bare Cu(111), reaction [CH3O3S]* + Hf(NMe2)4 → NMe2* + [CH3O3S]Hf(NMe2)3* (Hf(NMe2)4 = tetrakis(dimethylamido)hafnium) at a full inhibitor layer of methanesulfonic acid (bound by MeSO3H → CH3SO3* + ½ H2; 5.4 per nm²), 1.48 nm² cell, gas at 10 Pa
functional: transition-state theory on optB88-vdW//r²SCAN+rVV10
remark: not checked against measurements; a lower path may exist; a surface atom is drawn up, over an unknown barrier; an inhibitor lifts off the surface, over an unknown barrier; from a constrained structure, not a true saddle; includes a rearrangement of the surface; other bonds change too; the product can fall back, so it assumes a further step that takes 1 s; the reference layer relaxed to a lower form; the top may be a constrained point on the way into the layer; with estimated vibrations
log10(net TOF / s⁻¹) at 150 °C, without competing reactions: -5.2

bare ruthenium(0001), reaction MoCl5 → MoCl4* + Cl* at a full inhibitor layer of acetylacetone (enol) (bound by Hacac → C5H7O2* + ½ H2; 2.5 per nm²), 1.57 nm² supercell, gas pressure 10 Pa
functional: transition-state theory on rev-vdW-DF2//r²SCAN+rVV10
remark: not checked against measurements; from a constrained structure, not a true saddle; its electronic state is in doubt; the inhibitors move aside, over an unknown barrier; the rate leaves out the wait in a deeper state, so may be far too fast; the top may be a constrained point on the way into the layer; with estimated vibrations
lg of the reactive collision probability at the surface at 400 °C: -0.3

amorphous TiO2 with 4.1 OH per nm², carrying the product of O-H* + Mo(MeCp)(CO)2(NO) → O-Mo(CO)2(NO)* + MeCpH, reaction Mo(CO)2(NO)* + H2 → MoH(CO)2(NO)* + H* (with that H on an atom that held the fragment), 1.46 nm² cell
functional: r²SCAN+rVV10
remark: not checked against measurements; one patch of a glass that a learned potential made
E_TS − E_IS, with the adsorbed state as initial state (IS): 0.91 eV
transition-state energy referenced to the reactants at infinite separation: 0.56 eV
E(adsorbed products) − E(separated reactants): -0.35 eV

a-SiO₂ with an OH site density of 4.1 sites/nm², reaction O-[C3H9Si]* + Cu(dmap)2 → O-Cu(dmap)* + [C3H9Si]dmap (Cu(dmap)2 = bis(1-dimethylamino-2-propoxo)copper) at a full inhibitor layer of (dimethylamino)trimethylsilane (bound by SiMe3(NMe2) + H* → SiC3H9* + C2H7N; 2.8 per nm²), less one molecule per cell,, 1.45 nm² supercell, gas pressure 10 Pa
functional: transition-state theory on HSE06-D3(BJ)//r²SCAN+rVV10
remark: not checked against measurements; an unconfirmed saddle; one patch of a glass that a learned potential made; the slab has a lower form; with estimated vibrations
log10 of the surface reaction rate constant relative to the adsorbed state, k in s⁻¹, T = 250 °C: -9.4